DFT results

When gaseous IrCl(NH2) (name: amidochloroiridium) is calculated with CCSD(T)//ωB97X-D3(BJ) (remark: not checked against measurements), the anion vertical electron detachment energy (VEDE) is 2.49 eV.

We ran B2GP-PLYP-D3(BJ)//ωB97X-D3(BJ) on gaseous CHF2CF2CH2F (name: 1,1,2,2,3-pentafluoropropane) (remark: not checked against measurements; an electronic state is unsure; not a one-electron transition, so may not be a spectrum's first strong band; the ion is at best metastable) and found that its negative-ion vertical detachment energy (ion made up of loosely held fragments) is 5.08 eV.